Simulation summary

| formula | symmetry | case | theory | remark | segregation energy per Si atom from the bulk to the relaxed fracture surface (negative for an embrittler) [eV] | relative change in relaxed work of separation with respect to the pure crystal [%] | ideal work of separation to form two relaxed surfaces [J/m²] |
|---|---|---|---|---|---|---|---|
| CoSi2 | Fm-3m | cleavage through a sheet of Si on Co sites in the (111) plane, fluorite-type structure, 2.05 Si per nm² or 1 per 4 primitive cells of the plane, neutral cell, cut between atomic planes 1.53 Å apart, with Si outermost on both sides | PBEsol on rescaled r²SCAN geometries | not checked against measurements | -0.83 | -8.0 | 3.15 |